{"formula": "the gas-phase ligand exchange GeH(CH3)3 + Al(CH3)3 → Ge(CH3)4 + AlH(CH3)2", "xc": "ωB97X-D3(BJ)", "d(Ge-H) for the reacting bond of reactant 1 [Å]": 1.55, "Mayer's bond order for the reacting germanium-hydrogen bond in the first-listed reactant": 0.94, "q_Hirshfeld(Ge) in the first reactant [e]": 0.36, "r(Al-C) for the reacting bond of reactant 2 [Å]": 1.96, "Mayer bond index for the Al-C bond that reacts in the second reactant": 1.05, "Hirshfeld atomic charge q(Al) in the second reactant [e]": 0.59}
{"formula": "activated complex in the gas-phase protolytic reaction between GeH3OCH3 and CH3OH that yields GeH2(OCH3)2 and H2", "case": "singlet path", "xc": "ωB97X-D3(BJ)", "r_Ge–H (breaking bond) [Å]": 1.92, "Ge-H Mayer bond order (breaking bond)": 0.49, "r_H–O (breaking bond) [Å]": 1.14, "H-O Mayer bond order (breaking bond)": 0.51, "forming Ge–O bond length [Å]": 1.98, "Mayer bond index for the forming Ge-O bond": 0.54}
{"formula": "GeH4 + SiHCl → GeH3SiH2Cl (insertion, gas phase)", "xc": "ωB97X-D3(BJ)", "Ge–H distance in the product (broken bond) [Å]": 3.22, "Ge–H Mayer bond order in the product (broken bond)": 0.00, "product Ge-Si bond length (bond formed by the reaction) [Å]": 2.36, "MBO of the newly formed Ge–Si bond in the product": 0.96, "product Si-H bond length (bond formed by the reaction) [Å]": 1.48, "MBO of the newly formed Si–H bond in the product": 0.95}
{"formula": "reactant complex of the gas-phase oxidative addition Ir(acac)(CO) + GeH4 → IrH(GeH3)(acac)(CO)", "case": "singlet; acac: acetylacetonate", "xc": "ωB97X-D3(BJ)", "r(Ge–H) of the scissile bond [Å]": 1.53, "Mayer bond order of the Ge–H bond broken in the reaction": 0.94, "d(Ir–Ge) for the bond formed by the reaction [Å]": 3.54, "Mayer bond index of the Ir-Ge bond that the reaction creates": 0.09, "d(Ir–H) for the bond formed by the reaction [Å]": 3.32, "Mayer bond index of the Ir-H bond that the reaction creates": 0.00}
{"formula": "the transition state in the aqueous oxidation of the Ge-H bond of GeH2(GeH3)-H (a cluster model of germanium) by H2O2 with NH3", "case": "3 further explicit waters, etchant at 1 mol/L, its parts already together, one-step oxidation; at this point: Ge-O forms, H-O forms, Ge-H breaks, O-O breaks and H transfer", "xc": "B3LYP-D4/C-PCM", "Ge-H bond distance (bond to the leaving group) [Å]": 1.656, "magnitude of the imaginary vibrational frequency [cm-1]": 771, "forming Ge–O bond distance [Å]": 2.850, "forming bond–leaving group bond angle [deg]": 13}